DFT results

crystal  symmetry  case  functional  result
Fe₆CoNi  P4/mmm, tetragonal  keeping the Fe₆PtNi lattice  PBE  nearest-neighbor distance averaged over all atoms 2.523 angstrom; ⟨d⟩ from the Co site to its 14 NNs 2.689 angstrom
Na₂Cd₂CTe  Pmm2, orthorhombic  keeping the Na₂Zn₂CTe lattice  PBEsol  nearest-neighbor distance averaged over all atoms 2.420 angstrom; average first-shell bond length around the Cd site 2.003 angstrom
galena (PbS)  Fm-3m, cubic  [001]–[110] shear strain: +2.4%  PBE  nearest-neighbor distance averaged over all atoms 3.004 angstrom; minimum first-shell coordination distance d_min of Pb 3.004 angstrom; distance from lead to the furthest atom in its first coordination sphere 3.005 angstrom
Si2N2O  Cmc21  -4.5% biaxial strain in the (010) plane, other dimensions held  PBEsol  nearest-neighbor distance averaged over all atoms 1.652 angstrom; minimum first-shell coordination distance d_min of O 1.620 angstrom; distance from oxygen to the furthest atom in its first coordination sphere 1.620 angstrom